adsorbate-free Cu(100) surface, ordered monolayer of the amine C18H39N (R-NH2 → RNH2*, R = octadecyl) by BEEF-vdW on rev-vdW-DF2 geometries (remark: not checked against measurements; a small difference, which magnifies errors) -> incremental reaction energy per added molecule (3.94 → 4.51 nm⁻², negative if exothermic) -1.7 eV
bare Mo(110), inhibitor layer of benzotriazole (bound by benzotriazole → C6H5N3*), 1.54 nm² cell by r2SCAN+rVV10 (remark: this method missed its lab check on layers' densities and losses; sensitive to the site) -> reaction energy per added molecule from 0 to 0.7 per nm² -6.18 eV, reaction energy per added molecule from 0.7 to 1.3 per nm² -6.04 eV, reaction energy per added molecule from 1.3 to 2 per nm² -5.88 eV, reaction energy per added molecule from 2 to 2.6 per nm² -2.75 eV
non-crystalline InGaZnO4 with 6.9 surface OH groups per square nanometer, inhibitor layer of aniline (bound by aniline + OH* → C6H6N* + H2O), surface cell area 1.16 nm² by rev-vdW-DF2//r2SCAN+rVV10 (remark: r2SCAN+rVV10 missed its lab check on layers' densities and losses; one patch of a glass that a learned potential made; sensitive to the site; the slab has a lower form) -> reaction energy per added molecule from 0 to 0.9 per nm² -0.26 eV, reaction energy per added molecule from 0.9 to 1.7 per nm² -0.03 eV, reaction energy per added molecule from 1.7 to 2.6 per nm² -0.16 eV, reaction energy per added molecule from 2.6 to 3.4 per nm² 0.08 eV, reaction energy per added molecule from 3.4 to 4.3 per nm² 0.26 eV, reaction energy per added molecule from 4.3 to 5.2 per nm² 0.76 eV
adsorbate-free α-Al2O3(0001), ordered monolayer of the phosphonic acid C12H24F3O3P (R-PO(OH)2 → RPO3H* + H*, R = 12,12,12-trifluorododecyl, H* on a surface anion) by optB88-vdW on rev-vdW-DF2 geometries (remark: not checked against measurements; a small difference, which magnifies errors; at one density or more, protons moved, so the layer isn't quite the equation's product; at one density or more, includes a rearrangement of the surface) -> incremental reaction energy per added molecule (2.56 → 3.41 nm⁻², negative if exothermic) -3.5 eV
Ru(0001) (clean surface), inhibitor layer of (3-aminopropyl)triethoxysilane (bound by APTES → SiC9H22NO3* + ½ H2), surface cell area 1.57 nm² by optB88-vdW//r2SCAN+rVV10 (remark: r2SCAN+rVV10 missed its lab check on layers' densities and losses) -> reaction energy per added molecule from 0 to 0.6 per nm² -2.49 eV, reaction energy per added molecule from 0.6 to 1.3 per nm² -1.94 eV, reaction energy per added molecule from 1.3 to 1.9 per nm² 0.17 eV
bare rutile TiO2(110), ordered monolayer of the thiol C4H10S (R-SH → RS* + H*, R = butyl, H* on a surface anion) by rev-vdW-DF2 (remark: not checked against measurements; sensitive to the slab's thickness; a small difference, which magnifies errors; at one density or more, protons moved, so the layer isn't quite the equation's product) -> incremental reaction energy per added molecule (2.61 → 3.49 nm⁻², negative if exothermic) -1.3 eV
clean TiN(100), inhibitor layer of trimethoxy(phenyl)silane (bound by SiPh(OMe)3 → SiC8H11O2* + CH3O*), surface cell area 1.78 nm² by RPBE//r2SCAN+rVV10 (remark: r2SCAN+rVV10 missed its lab check on layers' densities and losses) -> reaction energy per added molecule from 0 to 0.6 per nm² 0.72 eV
non-crystalline SiO2 with 4.1 surface OH groups per square nanometer, inhibitor layer of FC6H4NH2 (bound by FC6H4NH2 + OH* → C6H5NF* + H2O), surface cell area 1.45 nm² by HSE06-D3(BJ)//r2SCAN+rVV10 (remark: r2SCAN+rVV10 missed its lab check on layers' densities and losses; one patch of a glass that a learned potential made; the full layer is unfavourable at 200 °C and 100 Pa; the slab has a lower form; this layer may not form) -> reaction energy per added molecule from 2.8 to 3.4 per nm² 0.19 eV, reaction energy per added molecule from 3.4 to 4.1 per nm² 0.85 eV
a-Si3N4 with 4.3 NH2/nm² and 4.3 NH/nm², inhibitor layer of pyrrole (bound by pyrrole → C4H4N* + H*, opening a bond of the surface), surface cell area 1.16 nm² by ωB97M-V//r2SCAN+rVV10 (remark: r2SCAN+rVV10 missed its lab check on layers' densities and losses; one patch of a glass that a learned potential made; sensitive to the site; the slab has a lower form; this layer may not form) -> reaction energy per added molecule from 0 to 0.9 per nm² -2.02 eV
adsorbate-free W(110) surface, ordered monolayer of the thiol C12H10S (R-SH → RS* + ½ H2, R = biphenyl-4-yl) by rev-vdW-DF2 (remark: not checked against measurements; a small difference, which magnifies errors) -> incremental reaction energy per added molecule (3.54 → 4.04 nm⁻², negative if exothermic) -2.3 eV, incremental reaction energy per added molecule (4.04 → 4.72 nm⁻², negative if exothermic) -3.3 eV
hydroxylated (-111) surface of monoclinic ZrO2, with 4.5 bridging OH groups per nm², inhibitor layer of butanethiol (bound by BuSH + OH* → C4H9S* + H2O), surface cell area 1.33 nm² by optB88-vdW//r2SCAN+rVV10 (remark: r2SCAN+rVV10 missed its lab check on layers' densities and losses) -> reaction energy per added molecule from 0 to 0.8 per nm² -0.41 eV, reaction energy per added molecule from 0.8 to 1.5 per nm² -0.41 eV, reaction energy per added molecule from 1.5 to 2.3 per nm² -0.46 eV, reaction energy per added molecule from 2.3 to 3 per nm² -0.07 eV, reaction energy per added molecule from 3 to 3.8 per nm² 0.17 eV
adsorbate-free Co(0001) surface, ordered monolayer of the sulfonic acid C8H18O3S (R-SO3H → RSO3* + ½ H2, R = octyl) by BEEF-vdW on rev-vdW-DF2 geometries (remark: not checked against measurements; a small difference, which magnifies errors) -> incremental reaction energy per added molecule (3.17 → 3.81 nm⁻², negative if exothermic) -0.6 eV, incremental reaction energy per added molecule (3.81 → 4.76 nm⁻², negative if exothermic) -1.6 eV
non-crystalline HfO2 with 6.7 surface OH groups per square nanometer, inhibitor layer of 1,2-ethanedithiol (bound by ethanedithiol + OH* → C2H5S2* + H2O), surface cell area 1.19 nm² by HSE06-D3(BJ)//r2SCAN+rVV10 (remark: r2SCAN+rVV10 missed its lab check on layers' densities and losses; one patch of a glass that a learned potential made; the full layer is unfavourable at 200 °C and 100 Pa) -> reaction energy per added molecule from 2.5 to 3.3 per nm² -0.06 eV, reaction energy per added molecule from 3.3 to 4.2 per nm² 0.44 eV
adsorbate-free Pt(111) surface, ordered monolayer of the thiol C4H10S (R-SH → RS* + ½ H2, R = butyl) by r2SCAN+rVV10 on rev-vdW-DF2 geometries (remark: not checked against measurements; a small difference, which magnifies errors) -> incremental reaction energy per added molecule (3.75 → 4.28 nm⁻², negative if exothermic) -1.3 eV, incremental reaction energy per added molecule (4.28 → 5.00 nm⁻², negative if exothermic) -1.5 eV
hydrogen-terminated silicon (111) surface with a single hydrogen atom on every outermost silicon atom, ordered monolayer of the alkyne C10H18 (Si-H* + R-C≡CH → Si-CH=CHR*, R = octyl) by optB88-vdW on rev-vdW-DF2 geometries (remark: not checked against measurements; a small difference, which magnifies errors) -> incremental reaction energy per added molecule (3.13 → 3.91 nm⁻², negative if exothermic) -3.5 eV, incremental reaction energy per added molecule (3.91 → 5.21 nm⁻², negative if exothermic) -1.3 eV
clean monoclinic WO3(001), ordered monolayer of the alcohol C4H10O (R-OH → RO* + H*, R = butyl, H* on a surface anion) by rev-vdW-DF2 (remark: not checked against measurements; a small difference, which magnifies errors; at one density or more, protons moved, so the layer isn't quite the equation's product) -> incremental reaction energy per added molecule (1.84 → 3.69 nm⁻², negative if exothermic) -1.6 eV